Calculations on foordite tin niobate with r2SCAN yield a theoretical band gap of 1.93 eV. In the lab, it shows an optical gap of 2.3 eV (powder, diffuse reflectance).
With HSE06, we obtain for AgInAt4 [I-4] (+1.6% biaxial strain in the (001) plane) a theoretical band gap of 2.21 eV.
Calculations on RhGa2In [I-4m2] with SCAN yield a density of states within about 0.2 eV of the Fermi level of 0.597 states/eV per atom and a mean Fermi velocity of 4.734 10⁵ m/s.
Calculations on LaBiO₂Se [P2₁/m] (+3% [001] uniaxial strain) with MACE-MPA-0 (machine-learned potential) yield a volume of 21.7 Å³/atom.
With AM05, we obtain for K3NbO4 [Imm2] a hole mass (harmonic mean over directions) of 3.591 m_e.
Calculations on ZrTe₂S₆ [C2/m] with HSE06+D3(BJ) yield an electron effective mass of 0.55 m_e.
Calculations on YAu₂Ga₃ [P6/mmm] with PET-MAD-S 1.6 (machine-learned potential) yield an elastic constant C44 of 11.32 GPa, a Poisson's ratio (Hill average) of 0.410, a longitudinal speed of sound in a polycrystal of 3.473 km/s, a transverse speed of sound in a polycrystal of 1.357 km/s and an elastic Debye temperature of 172.2 K.
Calculations on germanium(IV) sulfide [Pna2₁] with LDA yield a theoretical smallest direct gap of 2.178 eV.